Simulation summary

optB88-vdW//r²SCAN+rVV10 run on bare Ru(0001) surface, reaction Hf(NO3)4 → HfN4O12* (with its ring open) at a full inhibitor layer of acetic acid (bound by AcOH → C2H3O2* + ½ H2; 7.6 per nm²), less one molecule per cell,, lateral cell area: 1.57 nm² (remark: not checked against measurements; the top may be a constrained point on the way into the layer) finished: transition-state energy (relative to the separated reactants) = -0.35 eV
r²SCAN+rVV10 run on amorphous HfO₂ with 6.7 OH/nm², reaction O-[C4H12NSi]* + HfCp2Cl2 → O-Hf(C5H5)2Cl* + [C4H12NSi]Cl (HfCp2Cl2 = dichlorobis(cyclopentadienyl)hafnium) at a full inhibitor layer of bis(dimethylamino)dimethylsilane (bound by SiMe2(NMe2)2 + H* → SiC4H12N* + C2H7N; 1.7 per nm²), lateral cell area: 1.19 nm² (remark: not checked against measurements; from a constrained structure, not a true saddle; one patch of a glass that a learned potential made) finished: transition-state energy (relative to the separated reactants) = 3.15 eV, activation barrier (from the adsorbed state) = 3.82 eV
HSE06-D3(BJ)//r²SCAN+rVV10 run on amorphous SiO₂ with 4.1 OH/nm², reaction [C6H4N3]* + Ru(EtCp)2 → EtCp* + [C6H4N3]Ru(EtCp) (Ru(EtCp)2 = bis(ethylcyclopentadienyl)ruthenium) at a full inhibitor layer of benzotriazole (bound by benzotriazole + OH* → C6H4N3* + H2O; 2.1 per nm²), less one molecule per cell,, lateral cell area: 1.45 nm² (remark: not checked against measurements; from a constrained structure, not a true saddle; one patch of a glass that a learned potential made; the reference layer relaxed to a lower form; the slab has a lower form) finished: transition-state energy (relative to the separated reactants) = 1.88 eV, activation barrier (from the adsorbed state) = 2.82 eV
optB88-vdW//r²SCAN+rVV10 run on bare Cu(111), reaction MoO2Br2 → MoO2Br* + Br*, 0.88 nm² cell (remark: r2SCAN+rVV10 missed its lab check on barriers; a structure isn't fully relaxed; an unconfirmed saddle) finished: transition-state energy (relative to the separated reactants) = -1.16 eV
HSE06-D3(BJ)//r²SCAN+rVV10 run on amorphous Si₃N₄ with 4.3×10¹⁴ cm⁻² NH₂ and 4.3×10¹⁴ cm⁻² NH, reaction N-H* + MoCl5 → N-MoCl4* + HCl at a full inhibitor layer of pivalic acid (bound by tBuCOOH + NH2* → C5H9O2* + NH3; 3.4 per nm²), less one molecule per cell,, lateral cell area: 1.16 nm² (remark: not checked against measurements; from a constrained structure, not a true saddle; its edge-sharing tetrahedra may be unusually reactive; one patch of a glass that a learned potential made; the slab has a lower form; the true top may be higher) finished: transition-state energy (relative to the separated reactants) = -0.89 eV, activation barrier (from the adsorbed state) = 0.31 eV, shift of the transition-state energy by the inhibitor (inhibited less uninhibited surface, each at its best site) = 0.38 eV
r²SCAN+rVV10 run on bare W(110) surface, reaction Mo(cht)(CO)3 → C10H7MoO3* + H* (by C-H scission; Mo(cht)(CO)3 = tricarbonyl(cycloheptatriene)molybdenum) at a full inhibitor layer of aniline (bound by aniline → C6H6N* + ½ H2; 2.0 per nm²), less one molecule per cell,, lateral cell area: 1.48 nm² (remark: not checked against measurements) finished: transition-state energy (relative to the separated reactants) = -5.69 eV, activation barrier (from the adsorbed state) = 0.24 eV, shift of the transition-state energy by the inhibitor (inhibited less uninhibited surface, each at its best site) = 0.42 eV, reaction energy (from the separated reactants to the adsorbed products) = -6.73 eV